Calculated properties

When Cr on Al's site in wurtzite AlN (P63mc) (charge +1, spin 1, about C3v symmetry, nucleus: Al with 4 N at 1.88 to 1.93 Å, 3.11 Å from the atom with the most spin, mean of 3 alike) is calculated with PBEsol on HSE06 geometries (remark: the isotropic part lacks core polarization), the ²⁷Al Fermi contact coupling A_iso is 6.27 MHz and the ²⁷Al dipolar hyperfine coupling b (A_∥ = a_iso + 2b) is 0.93 MHz. When cubic BN (F-43m) with Si at 3.12% of the N positions and a dopant density of 2.7 × 10²¹ /cm³ (neutral impurities periodically arranged on sites of 3m symmetry, undoped crystal's r2SCAN cell dimensions, no spin-orbit interaction) is calculated with LAK on r2SCAN geometries (remark: not checked against measurements; another form is close in energy, and other methods may prefer it), the calculated average energy of the next-to-lowest minority-spin dopant-induced band in the gap, from the valence band edge is 2.92 eV, the calculated E_bottom of the second-lowest minority-spin in-gap impurity band measured from the VBM is 2.66 eV, the calculated top of the second-lowest minority-spin impurity band in the band gap, measured from the valence-band maximum is 3.18 eV, the filling of the second-lowest minority-spin impurity band in the gap is 0.0 %, the on-site Si weight of the second-lowest spin-minority impurity band within the band gap is 27 % and the fraction of the second-lowest minority-spin in-gap impurity band localized on the neighbors of Si is 33 %.